DFT results

W impurity at the bcc-Mo Σ13(431)[-111] STGB (1.01 nm² per solute atom) was studied in r2SCAN (remark: this method missed its lab check), where its E_seg at the most favorable segregation site, relative to a substitutional site in bulk Mo (negative if bound) equals 0.02 eV.